Calculated properties

α-cristobalite SiO2(101) with 4.9 single Si-OH groups per nm², reaction O-Hf(MeCp)2(OMe)* + H2S → O-Hf(MeCp)2(SH)* + MeOH (co-reactant's ligand exchange; following O-H* + Hf(MeCp)2Me(OMe) → O-Hf(MeCp)2(OMe)* + CH4; the grafted Hf is bonded to one O of the surface), 1.63 nm² simulation cell
functional: r2SCAN+rVV10
ZPE contribution to the surface reaction barrier Ea, referenced to the adsorbed reactant: -0.06 eV
zero-point vibrational contribution to the energy of the activated complex, relative to the separated reactants: 0.01 eV
ZPE contribution to the adsorption energy of the precursor state before reaction: 0.06 eV
ΔE_ZPE of the overall reaction, from separated reactants to separated products: 0.10 eV

clean Si(001)-2×1, strained by +3.0% in its plane, reaction SiH4(g) → SiH3* + H* (dissociative adsorption) at the two atoms of one dimer (bare Si and bare Si), 2.51 nm² cell
functional: r2SCAN+rVV10
ZPE contribution to the surface reaction barrier Ea, referenced to the adsorbed reactant: -0.02 eV
zero-point vibrational contribution to the energy of the activated complex, relative to the separated reactants: 0.02 eV
ZPE contribution to the adsorption energy of the precursor state before reaction: 0.04 eV
zero-point vibrational energy (ZPVE) correction to the reaction energy of the product relative to the separated reactants: 0.06 eV

otherwise H-covered Si(001)-2×1, reaction Ge2H6(g) → Ge2H5* + H* (dissociative adsorption) at the two atoms of one dimer (bare Ge and bare Ge), 2.36 nm² cell
functional: r2SCAN+rVV10
ZPE contribution to the surface reaction barrier Ea, referenced to the adsorbed reactant: -0.04 eV
zero-point vibrational contribution to the energy of the activated complex, relative to the separated reactants: -0.02 eV
ZPE contribution to the adsorption energy of the precursor state before reaction: 0.01 eV
zero-point vibrational energy (ZPVE) correction to the reaction energy of the product relative to the separated reactants: 0.04 eV

otherwise uncovered germanium (001) surface with 2×1 periodicity, reaction C(CH3)3* → H* + CH2C(CH3)2(g) (β-hydride elimination; the group's β H atom goes to a surface Ge atom that is two bonds from its site) at the two atoms of one dimer (Ge-C(CH3)3 and Ge-H), 2.56 nm² simulation cell
functional: r2SCAN+rVV10
ZPE correction to the barrier: -0.18 eV
ΔZPE of reaction (to separated products): -0.11 eV

4H-SiC(000-1) with single-bilayer steps and hydrogen passivation everywhere but the reaction site, reaction C2H2(g) → C2H2* (addition to dangling bonds; one C atom bonds to the bare site) at a bare Si atom at a step's edge, neighbouring Si atom carrying H, lateral cell area 2.62 nm²
functional: r2SCAN+rVV10
ZPE contribution to the surface reaction barrier Ea, referenced to the adsorbed reactant: -0.02 eV
zero-point vibrational contribution to the energy of the activated complex, relative to the separated reactants: 0.00 eV
ZPE contribution to the adsorption energy of the precursor state before reaction: 0.02 eV
zero-point vibrational energy (ZPVE) correction to the reaction energy of the product relative to the separated reactants: 0.07 eV

adsorbate-free amorphous HfO2, ligand transfer O* + COCl2 → O-COCl* + Cl*, which hands Cl to a top Hf atom (originally bonded to 5 O), in-plane supercell area: 1.19 nm2
functional: r2SCAN+rVV10
remark: one patch of a glass that a learned potential made
zero-point energy contribution to the activation energy from the adsorbed state: -0.04 eV
zero-point contribution to the energy of the transition state above the separated reactants: 0.00 eV
zero-point energy contribution to the adsorption energy prior to reaction: 0.04 eV
zero-point vibrational energy correction to the reaction energy, separated reactants to product: 0.06 eV

a-Si3N4 (NH2 areal density = 4.3 nm⁻², NH areal density = 4.3 nm⁻²), etch step (*N)3Si(NH2) + HF(g) → (*N)2SiF(NH2) + *NH (HF breaking the Si-N back bond), reaction site: Si, initial bonds to N: 1.73, 1.73, 1.79 and 1.79 Å, bond broken: 1.79 Å, cell area: 1.16 nm²
functional: r2SCAN+rVV10
remark: one patch of a glass that a learned potential made; one site of one small amorphous model; the surface is metastable, as it has a lower form
zero-point contribution to the activation barrier measured from the adsorbed reactant: 0.01 eV
zero-point energy difference, transition state minus isolated reactants: 0.09 eV
zero-point contribution to the adsorption energy of the reactant: 0.07 eV

hydroxylated α-Al2O3(0001) with 15.3 bridging OH/nm², reaction O-H* + SiMe3Cl → O-SiMe3* + HCl (first ligand exchange), 1.37 nm² simulation cell
functional: r2SCAN+rVV10
ZPE contribution to the surface reaction barrier Ea, referenced to the adsorbed reactant: -0.04 eV
zero-point vibrational contribution to the energy of the activated complex, relative to the separated reactants: -0.05 eV
ZPE contribution to the adsorption energy of the precursor state before reaction: 0.00 eV
ΔE_ZPE of the overall reaction, from separated reactants to separated products: -0.16 eV

fluorinated wurtzite ZnO(10-10), with 11.9 F per nm², ligand transfer F* + TiCl4 → Cl* + TiFCl3, which hands Cl to a top Zn atom (originally bonded to 4 F and 1 O), 1.34 nm² cell
functional: r2SCAN+rVV10
remark: a ligand has nearly transferred in the adsorbed state; the saddle covers only part of the step; the surface is metastable, as it has a lower form
zero-point energy contribution to the activation energy from the adsorbed state: -0.04 eV